crystal & symmetry & method & elastic constant (C44) [GPa] & elastic constant (C55) [GPa] & elastic constant (C66) [GPa] \\
\hline
La3Pt4Ge2Si2 & Immm & r2SCAN meta-GGA & 40.0 & 46.9 & 28.5 \\